formula, symmetry, method, result
Ti2SiN, "R3m, no. 160", MVS, calculated E_gap 0.00 eV
YAu5, P4/mmm, r²SCAN, lattice parameter a 3.658 angstrom; length of lattice vector c 8.703 angstrom; ρ 15.31 g/cm^3; avg. NN distance rNN 2.826 angstrom